DFT results

IrSi in Pnma, free-standing 0.44 nm diameter [100] nanowire, 6 atoms per repeat, as Ir3Si3 | RPBE on rescaled r2SCAN geometries (remark: this method missed its lab check on elements' work functions; partly reconstructed from the ideal cut; counted from a Fermi level inside its gap) | work function: 4.46 eV
amorphous SiO2 with 4.1 OH per nm², reaction O-[C3H9Si]* + HfCp(NMe2)3 → O-Hf(C5H5)(NMe2)2* + [C3H9Si]NMe2 (HfCp(NMe2)3 = (cyclopentadienyl)tris(dimethylamido)hafnium) at a full inhibitor layer of (dimethylamino)trimethylsilane (bound by SiMe3(NMe2) + H* → SiC3H9* + C2H7N; 2.8 per nm²), 1.45 nm² cell | r2SCAN+rVV10 (remark: an unconfirmed saddle; one patch of a glass that a learned potential made; the slab has a lower form) | reacting Si···N separation at the transition state: 2.30 angstrom | reacting Hf···O separation at the transition state: 3.73 angstrom | reacting Si···O separation at the transition state: 1.77 angstrom | reacting Hf···N separation at the transition state: 2.20 angstrom